formula, system, method, remark, "core-level N 1s binding-energy shift (relative to N bonded to 2 C and Hf in gaseous HfCp(NMe2)3, a mean over 3 such atoms) [eV]", "initial-state part of the N 1s shift (relative to N bonded to 2 C and Hf in gaseous HfCp(NMe2)3, a mean over 3 such atoms) [eV]", "final-state (screening) part of the N 1s shift (relative to N bonded to 2 C and Hf in gaseous HfCp(NMe2)3, a mean over 3 such atoms) [eV]"
α-cristobalite SiO2(101) with 4.9 single silanols per nm², "N atom (in a molecule with no bond to the surface; bonded to 2 C and Hf; accepting an H bond from O; one of 3 alike) of intact adsorbed HfCp(NMe2)3, coverage 0.61 per nm²", r2SCAN ΔSCF on r2SCAN+rVV10 geometries, not checked against measurements, 0.74, 1.27, -0.53